Within r²SCAN+rVV10, the (110) facet of Li₂PtAs (No. 216) is found to have a specific surface energy of 0.81 J/m².

the As impurity in Al₃₀In₆N₃₆ was studied in VASP (PBE), where its defect level position above Ev equals 0.5401 eV, its activation energy for hole capture equals 0.0655 eV, its temperature of the DLTS peak equals 287 K and its radiative capture coefficient for electrons equals 2.28 10⁻¹³ cm³/s.